Simulation summary

Compound  Symmetry  Method  Shear modulus (Hill average) [GPa]  Young's modulus (Hill average) [GPa]  Highest zone-centre vibration of the computed cell [cm⁻¹]  Energy relative to the I-42m order [meV/atom]  Poisson's ratio (Hill average)  Longitudinal speed of sound in a polycrystal [km/s]
CaZn3O4  Amm2  MACE-MPA-0+D3(BJ) (machine-learned potential)  22.72  63.83  521.6  35.05  0.405  5.520